Formula; Space group; System; Method; Remark; Result
copper(I) tetracyanoborate; P4̄3m, cubic; uniaxial strain ∥ [001]: -1.5%; DFT-r2SCAN; -; "elastic strain energy 0.142 meV/atom; uniaxial tensile stress (negative in compression) -0.190 GPa"
Ag1 Be1 Cu1 Ge1 Se4; I4̄, tetragonal; -; DFT-HSE06; -; electron effective mass 0.14 m_e
Au2 Cd1 Ge1 S2 Se2; P1, triclinic; -; MACE-MPA-0 (machine-learned potential); -; formation energy per atom -0.27 eV atom⁻¹
Ni1 Rh2 Zn4; I4/mmm, tetragonal; -; SevenNet-0 (machine-learned potential); -; incompressibility 132 GPa
Cl1 K1 O2; Cmcm, orthorhombic; -; DFT-r2SCAN; doubtful: two programs disagree under PBEsol; lowest zone-centre optic mode frequency (negative when imaginary) -30.82 cm^-1
Hf2ZrS4Se2; Cm; -; rev-vdW-DF2; -; volume per atom 23.3 A^3/atom
Hf2 Sb3 Sn1; P4̄m2, tetragonal; +2.25% biaxial strain in (100), no Poisson relaxation; DFT-HSE06; -; "DOS near E_F (about ±0.2 eV) 0.348 states/eV per atom; elastic strain energy 15.73 meV/atom; average of the two in-plane principal stresses (tension taken as positive) 4.482 GPa"
Ga1 Hf2 N1; R3̄m, rhombohedral; -; DFT-r2SCAN; -; volume per atom 15.4 A^3/atom
Al3 Ga2 N5; R3m, rhombohedral; -; DFT-r2SCAN; -; "ρ_calc 4.462 g cm⁻³; ⟨d_NN⟩ 1.903 Å; a-axis lattice constant 3.126 Å; unit-cell edge length c 38.31 Å; ⟨d⟩ from the N site to its 4 NNs 1.915 Å"
Mg1 S4 Sn1 Tl2; I4̄2m, tetragonal; -; rev-vdW-DF2; -; orientationally averaged effective hole mass (harmonic average) 0.564 m_e
Al2H5F; C2; -; DFT-r2SCAN; -; "isotropic shear modulus μ (Hill approximation) 48.44 GPa; isotropic Young's modulus in the Voigt–Reuss–Hill (VRH) scheme 101.7 GPa; maximum zone-centre phonon frequency ω_max of the modelled cell 2066 cm^-1; enthalpy of mixing ΔH_mix from the R3̄c end members AlH₃ and AlF₃ 23.74 meV/atom; Poisson's ratio ν_H in the Hill approximation 0.049; longitudinal acoustic velocity (polycrystalline average) 7.483 km/s"
Ta5V; P4/mmm; +3% uniaxial strain along [110]; DFT-r2SCAN; -; "DOS near E_F (about ±0.2 eV) 1.392 states/eV per atom; elastic strain energy 7.622 meV/atom; uniaxial tensile stress (negative in compression) 4.554 GPa"
Ba1 Br4 I4 Sr3; I4mm, tetragonal; -; DFT-r2SCAN; -; formation energy per atom -2.34 eV atom⁻¹
ZrIrPtAu; Pmmm; -; DFT-PBEsol; -; formation energy per atom -0.72 eV atom⁻¹
Pd2 W1; Immm, orthorhombic; (001) in-plane biaxial strain of +3%; DFT-HSE06; -; lowest zone-centre optic mode frequency (negative when imaginary) 99.11 cm^-1
As1 Cd1 S1 Sc1; R3m, rhombohedral; -; DFT-HSE06; -; computed band gap 2.25 eV
Zr₂InN MAX phase; -; uniaxial strain ∥ [0001]: +0.75%; PET-OMat-S (machine-learned potential); -; lowest zone-centre optic mode frequency (negative when imaginary) 60.19 cm^-1
Ni1 Te5; Cmmm, orthorhombic; P = 1.5 GPa; DFT-HSE06; -; DOS near E_F (about ±0.2 eV) 0.264 states/eV per atom
Al1 Rh2 Zn1; Fm3̄m, cubic; ε = +2% along [001], all other strain components zero; MACE-MPA-0 (machine-learned potential); -; lowest zone-centre optic mode frequency (negative when imaginary) 170.8 cm^-1
tungsten digermanide; I4/mmm, tetragonal; -; DFT-HSE06; -; formation energy per atom 0.05 eV atom⁻¹
Al2 Mg1 Te4; P4̄2m, tetragonal; -; DFT-PBEsol; -; mean long-wavelength refractive index 2.728
Al1 B2 Lu1 O6; R3̄, rhombohedral; -; DFT (LDA); -; electron effective mass 1.35 m_e
Cd3ZnTe3S; Pmm2; -; rSCAN; -; electron effective mass 0.10 m_e
Ni2 O6 Sb1 Sc1; R3, rhombohedral; (112̄0) in-plane biaxial strain of -1.5%; r2SCANh; not the ground state; total magnetic moment per atom 0.40 μB per atom
As2 Ga1 In3 N2; Cm, monoclinic; (010) in-plane biaxial strain of -1%; DFT (LDA); -; computed band gap 0.00 eV
Ag1 Cu1 Ti4; P4/mmm, tetragonal; -; DFT-PBEsol; -; "DOS near E_F (about ±0.2 eV) 0.636 states/eV per atom; unscreened plasma energy averaged over polarisation directions 3.154 eV; bare in-plane plasma frequency ω_p,ab 3.168 eV; free-carrier plasma energy in the c direction 3.126 eV; orientation-averaged ρλ product 16.83 10⁻¹⁶ Ω m²; basal-plane ρλ 15.60 10⁻¹⁶ Ω m²"
Li4Al4SiGe3; P-43m; -; PET-OMAD-S (machine-learned potential); -; volume per atom 17.5 A^3/atom
Ag2NbAsO6; P-1; -; SevenNet-l3i5 (machine-learned potential); -; lowest zone-centre optic mode frequency (negative when imaginary) 33.68 cm^-1
Rh1 Sc3 Si2 Y3; P6̄2m, hexagonal; -; DFT-PBEsol; -; lowest zone-centre optic mode frequency (negative when imaginary) 69.84 cm^-1
Ag1 K1 O2; C2/c, monoclinic; (001) in-plane biaxial strain of +0.5%; DFT-r2SCAN; -; "lowest zone-centre optic mode frequency (negative when imaginary) 97.62 cm^-1; average high-frequency dielectric constant 3.747; mean long-wavelength refractive index 1.936"
Pt2 Rb1 Se3; R3̄m, rhombohedral; -; DFT-PBEsol; without LO-TO splitting; ω_max(Γ) 230 cm^-1
Ag1 Au1; Pmmn, orthorhombic; -; DFT-HSE06; -; volume per atom 17.6 A^3/atom